1. wurtzite AlN co-doped with Zn (16.7% of cation sites) and Si (16.7% of cation sites), (0001)-oriented film at +2% biaxial strain, single Al$_{32}$Zn$_8$Si$_8$N$_{48}$ special quasirandom structure, monodomain: r²SCAN+rVV10 (remark: not checked against measurements) piezoelectric constant e33 1.55 C/m², piezoelectric constant e31 -0.38 C/m², piezoelectric constant e15 -0.18 C/m², piezoelectric constant e31,f of a clamped film -0.85 C/m²